Calculations on LiCu2VS4 in #111 (temperature: 300) with Boltzmann equation in r2SCAN yield a BTE-calculated mean phonon thermal conductivity κph at 300 K using the r²SCAN functional of 8.01 W/mK, a lattice thermal conductivity along the least conductive direction at 300 K (r2SCAN) of 3.87 W/mK, a maximum-to-minimum directional phonon thermal conductivity ratio at 300 K from the r²SCAN functional of 2.6, a mode-averaged phonon linewidth normalized by frequency at 300 K with the r2SCAN meta-GGA of 2.0 % and an off-diagonal fraction κOD/κL at 300 K (BTE, r2SCAN) of 1.19 %.
With GW (G0W0 from r2SCAN), we obtain for calcite-type aluminum orthoborate a theoretical energy gap of 9.4 eV.
With r2SCAN+rVV10, we obtain for Li3SmAt6 in #12 an enthalpy of formation of -1.2 eV/atom.
With HSE06 hybrid DFT, we obtain for PtSnS in #198 a theoretical energy gap of 1.1 eV.
Calculations on Bi3SbS6 in #4 with r2SCAN+rVV10 yield a volume per atom of 26 Å³ per atom.
Calculations on Nb3Tc4Ga2 in #139 with DFT (PBEsol) yield a net magnetic moment μ of 0.0 μB per atom.
With r2SCAN meta-GGA, we obtain for Li2TiO2 in #160 an enthalpy of formation of -2.1 eV/atom.
Calculations on Tl2InAlTe4 in P4/nbm with r2SCAN+rVV10 yield an enthalpy of formation of -0.5 eV/atom.